{"compound": "Mg2C3", "space_group": "C2/m, #12", "system": "(010) slab, 9.3 Å film", "method": "HSE", "calculated band gap [eV]": 2.48}
{"compound": "In3Pd12Sb", "space_group": "P4/mmm, #123", "system": "neutral Sb-on-In antisite defect (site 1 of 2), 32-atom cell, from the pure elements", "method": "r²SCAN", "formation energy [eV]": 0.04}
{"compound": "Ti8C4O3", "space_group": "C2/m", "system": "neutral C vacancy (site 3 of 3), 30-atom cell", "method": "HSE", "density of states within about 0.4 eV of the Fermi level [states/eV per atom]": 0.360}
{"compound": "SnCu2S3", "space_group": "Fdd2, #43", "system": "(010) slab, 17.1 Å film", "method": "PET-OMat-S (machine-learned potential)", "surface energy [J/m2]": 0.39}
{"compound": "Ni2YLaGe4", "space_group": "Amm2, #38", "system": "(110) slab, 5.9 Å film", "method": "GGA-PBEsol", "work function [eV]": 3.94}
{"compound": "ordered Zn0.5Cd0.25Hg0.25As2", "space_group": "C222, #21", "method": "SOGGA", "volume [Å³/atom]": 22.4}
{"compound": "Ti13Ba2O22", "space_group": "Cmce, #64", "system": "S-for-O substitution (site 5 of 7), 1 in 44", "method": "LDA", "remark": "doubtful: it includes the strain energy of another functional's geometry", "substitution energy [eV]": 4.74}
{"compound": "PtCo2Y5", "space_group": "Fmmm, #69", "method": "r²SCAN", "density of states within about 0.4 eV of the Fermi level [states/eV per atom]": 0.843}
{"compound": "TiNi8", "space_group": "I4/mmm", "method": "SOGGA", "magnetic moment [μB/atom]": 0.22}
{"compound": "Cd5MgTe6", "space_group": "Cm, #8", "system": "(010) slab, 13.7 Å film", "method": "GGA-PBEsol", "calculated smallest direct gap [eV]": 1.419}
{"compound": "wurtzite-stannite ZnCu2SiS4", "system": "Ga-for-Cu substitution, 25% Ga", "method": "PBE0", "calculated widest gap near the Fermi level [eV]": 2.814, "calculated gap between filled and empty levels [eV]": 2.814, "lab value": "undoped ZnCu2SiS4 (wurtz-stannite, Pmn21): band gap = 3.1 eV (indirect, E parallel to c, extrapolated to 0 K)"}
{"compound": "Nb2HfN", "space_group": "P4/nmm, #129", "method": "PET-MAD-S 1.6 (machine-learned potential)", "lowest optical phonon at the zone centre (negative if imaginary) [cm⁻¹]": 65.60}
{"compound": "NbW3Mo6", "space_group": "P21/m", "method": "rev-vdW-DF2", "density of states within about 0.4 eV of the Fermi level [states/eV per atom]": 0.532}
{"compound": "NbHf3CN2", "space_group": "I4mm, #107", "method": "GGA-PBEsol", "formation energy [eV/atom]": -1.26}
{"compound": "MnCs2Br6", "space_group": "Fm-3m, #225", "method": "GGA-PBEsol", "volume [Å³/atom]": 32.5}
{"compound": "CuPt2Co4", "space_group": "R-3m, #166", "method": "EAM (force field)", "volume [Å³/atom]": 12.3}